| compound | symmetry | case | theory | remark | result |
|---|---|---|---|---|---|
| β-gallium(III) oxide | C2/m | nitrogen interstitial (N_i), M_tot = 1 μ_B at q = +4, M_tot = 0 μ_B at q = +3 | HISS + one-dimensional multiphonon theory with HSE06 coupling | the same atoms are lower as another defect; other routes probably dominate; such values missed their lab check badly, and real capture can be far faster | direct multiphonon capture cross-section at 300 K (electron capture at charge +4) 5.9e-20 cm² |
| c-silicon | - | substitutional zinc dopant neighboring a substitutional carbon dopant (Zn_Si–C_Si), M_tot = 1 μ_B at q = -1, M_tot = 0 μ_B at q = -2 | HSE06 + one-dimensional multiphonon theory | the carrier changes its orbital on the way; such values missed their lab check badly, and real capture can be far faster | direct multiphonon capture cross-section at 300 K (electron capture at charge -1) 7e-19 cm²; direct multiphonon capture cross-section at 150 K (electron capture at charge -1) 4.8e-20 cm²; direct multiphonon capture cross-section at 450 K (electron capture at charge -1) 2.6e-18 cm²; direct multiphonon capture coefficient at 300 K (electron capture at charge -1) 1.5e-11 cm³/s; activation energy of the capture cross-section near 300 K (electron capture at charge -1) 0.09 eV |
| monoclinic HfO2 | P21/c | Fe on Hf's site, net spin 6 μB at charge +2 and 5 μB at charge +1 | HISS + one-dimensional multiphonon theory with HSE06 coupling | the same atoms are lower as another defect; the spin is unsure; the host also self-traps holes; such values missed their lab check badly, and real capture can be far faster | direct multiphonon capture cross-section at 300 K (hole capture at charge +1) 2.9e-18 cm² |
| 4H-SiC | P63mc | interstitial C, net spin 1 μB at charge +1 and 2 μB at charge 0 | DD-r2SCAN + one-dimensional multiphonon theory with HSE06 coupling | the spin is unsure; from an extrapolated curve; other routes probably dominate; such values missed their lab check badly, and real capture can be far faster | direct multiphonon capture cross-section at 300 K (electron capture at charge +1) 2.1e-20 cm² |
| wurtzite gallium nitride | - | substitutional manganese on the gallium site (Mn_Ga), M_tot = 2 μ_B at q = +2, M_tot = 3 μ_B at q = +1 | HSE06 + one-dimensional multiphonon theory | such values missed their lab check badly, and real capture can be far faster | direct multiphonon capture cross-section at 300 K (hole capture at charge +1) 7.3e-17 cm²; direct multiphonon capture cross-section at 150 K (hole capture at charge +1) 1.7e-17 cm²; direct multiphonon capture cross-section at 450 K (hole capture at charge +1) 1.3e-16 cm²; direct multiphonon capture coefficient at 300 K (hole capture at charge +1) 7.3e-10 cm³/s; activation energy of the capture cross-section near 300 K (hole capture at charge +1) 0.04 eV |
| m-zirconium dioxide | - | substitutional ruthenium on the zirconium site (Ru_Zr), M_tot = 3 μ_B at q = +1, M_tot = 2 μ_B at q = 0 | r2SCAN + one-dimensional multiphonon theory with HSE06 coupling | the host also self-traps holes; such values missed their lab check badly, and real capture can be far faster | direct multiphonon capture cross-section at 300 K (hole capture at charge 0) 6.9e-18 cm² |
| beta-silicon nitride | P63/m | substitutional oxygen on the nitrogen site (O_N), at the N site with 3 Si neighbors (average distance 1.73 Å), spin moment 0 μB in the +1 charge state and 1 μB in the 0 charge state | HISS + one-dimensional multiphonon theory with HSE06 coupling | one charge is never the lowest (negative U); one vibration describes it poorly; such values missed their lab check badly, and real capture can be far faster | direct multiphonon capture cross-section at 300 K (hole capture at charge 0) 1.6e-23 cm² |
| IGZO | P2/m | missing oxygen atom neighboring substitutional tin on the gallium site (v_O–Sn_Ga), cation-ordered model, O sublattice site surrounded by 2 Ga + 2 Zn at 1.99 Å on average, spin moment 0 μB at charge +3 and 1 μB at charge +2, higher-energy local minimum at charge +3 | HSE06 + one-dimensional multiphonon theory | one charge is never the lowest (negative U); the pair isn't bound at some charges; other routes probably dominate; the repulsion is overstated; such values missed their lab check badly, and real capture can be far faster | direct multiphonon capture cross-section at 300 K (hole capture at charge +2) 2e-23 cm²; direct multiphonon capture cross-section at 450 K (hole capture at charge +2) 1.4e-22 cm²; direct multiphonon capture coefficient at 300 K (hole capture at charge +2) 1.6e-16 cm³/s; activation energy of the capture cross-section near 300 K (hole capture at charge +2) 0.14 eV |
| 2H-aluminum nitride | - | substitutional germanium on the aluminum site (Ge_Al), M_tot = 0 μ_B at q = +1, M_tot = 1 μ_B at q = 0 | r2SCAN + one-dimensional multiphonon theory with HSE06 coupling | one charge is never the lowest (negative U); from an extrapolated curve; other routes probably dominate; near or past the s-wave limit, so it only shows fast capture; such values missed their lab check badly, and real capture can be far faster | direct multiphonon capture cross-section at 300 K (electron capture at charge +1) 1.2e-14 cm² |
| alpha-quartz silica | P3221 | substitutional phosphorus on the oxygen site (P_O), M_tot = 2 μ_B at q = +1, M_tot = 1 μ_B at q = 0 | HSE06 + one-dimensional multiphonon theory | the spin is unsure; such values missed their lab check badly, and real capture can be far faster | direct multiphonon capture cross-section at 300 K (hole capture at charge 0) 2e-18 cm²; direct multiphonon capture cross-section at 150 K (hole capture at charge 0) 1.4e-18 cm²; direct multiphonon capture cross-section at 450 K (hole capture at charge 0) 3.4e-18 cm²; direct multiphonon capture coefficient at 300 K (hole capture at charge 0) 1.1e-11 cm³/s; activation energy of the capture cross-section near 300 K (hole capture at charge 0) 0.03 eV |
| alpha-Al2O3 | R-3c | interstitial Ru, net spin 1 μB at charge -1 and 0 μB at charge -2 | HSE06 + one-dimensional multiphonon theory | one charge is never the lowest (negative U); such values missed their lab check badly, and real capture can be far faster | direct multiphonon capture cross-section at 300 K (electron capture at charge -1) 2.8e-16 cm²; direct multiphonon capture cross-section at 150 K (electron capture at charge -1) 8.5e-17 cm²; direct multiphonon capture cross-section at 450 K (electron capture at charge -1) 4.4e-16 cm²; direct multiphonon capture coefficient at 300 K (electron capture at charge -1) 5.3e-09 cm³/s; activation energy of the capture cross-section near 300 K (electron capture at charge -1) 0.03 eV |
| zincite (zinc oxide) | - | nitrogen interstitial (N_i), M_tot = 2 μ_B at q = +1, M_tot = 1 μ_B at q = 0 | DD-r2SCAN + one-dimensional multiphonon theory with HSE06 coupling | such values missed their lab check badly, and real capture can be far faster | direct multiphonon capture cross-section at 300 K (hole capture at charge 0) 2.1e-20 cm² |